Simulation summary

formula	method	remark	log10 of the rate constant for desorption in s⁻¹ at 200 °C	log10 of the rate constant for desorption in s⁻¹ at 300 °C	log10 of the rate constant for desorption in s⁻¹ at 400 °C
MoOI$_2$ on Mo(110)	detailed balance with unit sticking on rev-vdW-DF2	this method missed its lab check on binding energies; some starts fell apart, so it may be short-lived	-46.6	-35.2	-27.1